First-principles data

neutral Au atom interacting with a neutral Tl atom in vacuum, most stable electronic state found, E = 0 for the dissociated atoms; scalar-relativistic MP2 (remark: not checked against measurements; lacks spin-orbit coupling, which matters here); interaction energy at a separation of 1.2 Å 164.4 eV; interaction energy at a separation of 1.3 Å 107.4 eV; interaction energy at a separation of 1.4 Å 70.38 eV; interaction energy at a separation of 1.5 Å 45.26 eV; interaction energy at a separation of 1.6 Å 28.12 eV; interaction energy at a separation of 1.8 Å 9.403 eV
neutral Be atom interacting with a neutral Zn atom in vacuum, most stable electronic state found, E = 0 for the dissociated atoms; scalar-relativistic CCSD(T) (remark: not checked against measurements; less sure, as one determinant describes the pair poorly); interaction energy at a separation of 2.2 Å 0.464 eV